Formula & Symmetry & Case & Functional & Remark & Hole mass (harmonic mean over directions) [m_e] \\
\hline
Y$_{3}$Sc$_{2}$InN$_{6}$ & P2/m, #10 & - & PBEsol & - & 0.374 \\
InLu$_{3}$O$_{6}$ & Pm, #6 & - & PBE & doubtful & 1.249 \\
Sn$_{3}$SiO$_{8}$ & C2, #5 & - & PBE & - & 2.323 \\
GeSi$_{2}$O$_{6}$ & C222, #21 & - & PBE & doubtful & 2.854 \\
Ba$_{3}$Y$_{2}$O$_{6}$ & I4/mmm, #139 & - & PBEsol & - & 1.451 \\
WMoS$_{3}$Se & P3m1, #156 & - & PBE+D3(BJ) & - & 0.734 \\
CdZn$_{3}$SSe$_{3}$ & R3m, #160 & uniaxially strained by +1% along [1-100] & revTPSS & - & 0.289 \\
ordered In$_{0.5}$Ga$_{0.5}$AlO$_{3}$ & No. 146 & biaxially strained by -3.6% in the (10$\bar{1}$0) plane, cell otherwise fixed & LDA & doubtful & 1.615 \\
BeZnSeTe & P3m1 & - & GLLB-SC & - & 0.322 \\
GaAl2N3 & P3m1 & +1% biaxial strain in the (0001) plane & SCAN & - & 0.741 \\
CdZnSi2Se6 & R3 & - & PBE & doubtful & 0.454 \\
NaLaHfSnO$_{6}$ & I-4, #82 & uniaxially strained by +1.6% along [110] & r2SCAN & doubtful & 1.822 \\